Computed values

Calculations on the reaction of the OH⁻ anion with SiH$_{2}$(OH)–SnH$_{3}$ (model compound for SiGeSn) that cleaves the Si–Sn linkage in water (3 further explicit waters, etchant at 1 mol/L, associative path) with PBE0-D3(BJ)/SMD//B3LYP-D4 (remark: this method missed its lab check) yield a Δ‡G at 25 °C (greatest increase from the reactants or any preceding local minimum) of 58.0 kJ/mol and a log10(k$_{Eyring}$/s⁻¹) per bond at 25 °C with 1 mol/L etchant of 2.6.

With transition-state theory on rev-vdW-DF2//r2SCAN+rVV10, we obtain for the reaction O-H* + MoCl5 → O-MoCl4* + HCl (first ligand exchange) on α-cristobalite SiO$_{2}$(101) with 4.9 single Si-OH groups per nm² (1.63 nm² cell) (remark: r2SCAN+rVV10 missed its lab check on barriers) a log10(k/s⁻¹) from the adsorbed state at 300 °C of 7.7 and a log10(k/s⁻¹) from the adsorbed state at 400 °C of 8.3.